Ni₄₇Cu₁₆Sn (space group I4/mmm, #139) by r2SCAN -> enthalpy of formation 0.1 eV per atom